Calculated properties

compound & method & remark & result \\
\hline
orthorhombic PdSi(111) on top of trigonal Ag$_{2}$F(01$\bar{1}$1) & r2SCAN+rVV10 & - & W$_{sep}$ 1.83 J/m²; shortest interatomic distance across the interface 1.68 Å; ΔΦ (PdSi relative to Ag$_{2}$F) 0.159 eV \\
P63/mmc Mg(10-11) on P-31m BaSb2O6(11-20), fit 3 & r2SCAN+rVV10 & this method failed a lab check: work of separation & W$_{sep}$ 2.87 J/m² \\
cubic Ti$_{3}$InN(111) on top of orthorhombic CaTi$_{2}$O$_{4}$(010) & r2SCAN+rVV10 & - & W$_{sep}$ 3.19 J/m²; shortest interatomic distance across the interface 2.11 Å; ΔΦ (Ti$_{3}$InN relative to CaTi$_{2}$O$_{4}$) 1.09 eV \\
orthorhombic CaH$_{2}$(001) on top of cubic Ge(111) & r2SCAN+rVV10 & - & W$_{sep}$ 1.22 J/m²; shortest interatomic distance across the interface 1.62 Å; dipole potential step across the interface -1.54 eV \\
CuPd(110) on ZnF2(110) (rutile structure) & r2SCAN+rVV10 & this method failed a lab check: a work of adhesion's change between two substrates & W$_{sep}$ 0.740 J/m²; adhesion energy W$_{ad}$ (capped at twice the metal's surface energy) 0.743 J/m²; θ$_{c}$ 128 ° \\
cubic Mo$_{3}$Ga(111) on top of cubic Cu(111), lattice match 3 & r2SCAN+rVV10 & - & W$_{sep}$ 3.58 J/m²; shortest interatomic distance across the interface 2.55 Å; ΔΦ (Mo$_{3}$Ga relative to Cu) -0.822 eV \\
Fm-3m Pt(111) on Fd-3m YPt2(111) & r2SCAN+rVV10 & - & W$_{sep}$ 4.54 J/m²; shortest interatomic distance across the interface 2.60 Å; ΔΦ (Pt relative to YPt$_{2}$) 2.09 eV \\
P6/mmm La10Si8O3(10-10) on Fm-3m Ag(110) & r2SCAN+rVV10 & - & W$_{sep}$ 1.82 J/m²; shortest interatomic distance across the interface 2.49 Å; ΔΦ (La$_{10}$Si$_{8}$O$_{3}$ relative to Ag) -1.91 eV \\
cubic Ir(100) on top of tetragonal Mo$_{2}$B(001) & r2SCAN+rVV10 & - & W$_{sep}$ 7.05 J/m²; shortest interatomic distance across the interface 2.60 Å; ΔΦ (Ir relative to Mo$_{2}$B) 0.760 eV \\
Rh(001) on LaAlO3(10−10) (rhombohedral perovskite structure) & r2SCAN+rVV10 & this method failed a lab check: a work of adhesion's change between two substrates & W$_{sep}$ 1.52 J/m²; adhesion energy W$_{ad}$ (capped at twice the metal's surface energy) 1.52 J/m²; θ$_{c}$ 120 ° \\
R-3m RbTmO2(10-14) on Pm-3m LaAlO3(110) & r2SCAN+rVV10 & - & W$_{sep}$ 0.939 J/m²; shortest interatomic distance across the interface 2.23 Å; dipole potential step across the interface -2.18 eV \\
Fm-3m CaF2(111) on R-3c TeO3(0001), fit 2 & r2SCAN+rVV10 & - & W$_{sep}$ 0.327 J/m²; shortest interatomic distance across the interface 2.29 Å; dipole potential step across the interface -0.156 eV \\
Fm-3m NdSb(100) on P4/mmm TiAlN2(001) [rock salt (100)] & r2SCAN+rVV10 & - & W$_{sep}$ 1.32 J/m²; shortest interatomic distance across the interface 2.74 Å; ΔΦ (NdSb relative to TiAlN$_{2}$) 2.33 eV \\
Cu(001) on a TaN-terminated ε-Fe2N-structured Ta$_{2}$N($\bar{1}$2$\bar{1}$1) substrate & r2SCAN+rVV10 & - & W$_{sep}$ 3.35 J/m²; adhesion energy W$_{ad}$ (capped at twice the metal's surface energy) 3.35 J/m²; θ$_{c}$ 48.9 °; interface distance d$_{int}$ 2.08 Å \\
cubic Ag(111) on top of orthorhombic Cu$_{3}$PSe$_{4}$(010) & r2SCAN+rVV10 & this method failed a lab check: work of separation & W$_{sep}$ 0.932 J/m² \\
cubic YNi$_{2}$(111) on top of cubic Au(111) & r2SCAN+rVV10 & - & W$_{sep}$ 3.36 J/m²; shortest interatomic distance across the interface 2.58 Å; ΔΦ (YNi$_{2}$ relative to Au) -2.58 eV \\